* Y2ZnCu in Fm-3m: PET-MAD-S 1.6 (machine-learned potential) energy of mixing from YZn and YCu in the Pm-3m structure -7.655 meV/atom